DFT results

r2SCAN+D3(BJ) run on W2SSe2Te [P3m1], +0.8% biaxial strain in the (0001) plane finished: E_strained − E_unstrained = 1.907 meV per atom, mean in-plane stress (negative in compression) = 1.842 GPa
r2SCAN meta-GGA run on rhombohedral ScGe3O6H3 [R3m] finished: cell volume per atom = 14.1 Å^3/atom
r2SCAN meta-GGA run on tetragonal W2RuPt [P4/mmm] finished: bulk elastic modulus = 329 GPa
r2SCAN+D3(BJ) run on 1T-SiTe2, uniaxial ε_[1-100] = +2.4%, ε⊥ = 0 finished: average nearest-neighbor distance = 2.718 Å, shortest Si–neighbor distance in the first coordination shell = 2.718 Å, maximum distance from Si to its first-shell neighbors = 2.738 Å
rSCAN run on trigonal MgPd3Cu2 [P-3m1], +1.5% equibiaxial strain in (10-10) finished: cell volume per atom = 14.1 Å^3/atom
r2SCAN+D3(BJ) run on SrVI4 [P2/m] finished: bulk elastic modulus = 15 GPa
GW (G₀W₀@r2SCAN) run on LiC2O2 [C2/m] finished: calculated smallest direct gap = 5.477 eV
r2SCAN+D3(BJ) run on triclinic C6H6N2O2Te [P-1], +2% equibiaxial strain in (001) finished: calculated band gap = 2.38 eV
rev-vdW-DF2 run on trigonal Sc3TeS2 [P-3m1] finished: electronic DOS in a window of about ±0.4 eV centered on the Fermi energy = 0.611 states/eV per atom
HSE06 hybrid DFT run on Nb2Au4Cd3 [P-3m1] finished: ΔEf = 0.04 eV per atom
SevenNet-l3i5+D3(BJ) (machine-learned potential) run on C5H8Se3 [C2/c] finished: cell volume per atom = 12.9 Å^3/atom
N12 run on hexagonal KBaBi [P-62m] finished: elastic constant C44 = 12.53 GPa, Poisson's ratio (Voigt–Reuss–Hill average) = 0.259, longitudinal sound velocity vl (polycrystalline) = 2.569 km/s, polycrystalline transverse sound velocity = 1.466 km/s, elastic Debye temperature θD = 138.5 K
WC run on pseudocubic Si3P4 [P-43m] finished: ΔEf = -0.13 eV per atom
HSE06 hybrid DFT run on monoclinic Ta2V4FeIr [Pm] (remark: doubtful: it includes the strain energy of another functional's geometry) finished: ΔEf = -0.16 eV per atom
r2SCAN+SOC run on rhombohedral LaPdCuLi [R3m], +3.6% shear deformation between [11-20] and [1-100] finished: electronic DOS in a window of about ±0.2 eV centered on the Fermi energy = 0.452 states/eV per atom, average band velocity magnitude at EF = 4.635 10⁵ m/s
r2SCAN meta-GGA run on hexagonal Pt2Zn4InSi [P-6m2], in the unit cell of Pt2Zn4AlSi finished: average nearest-neighbor distance = 2.512 Å, average In-site bond length (3 nearest neighbors) = 2.417 Å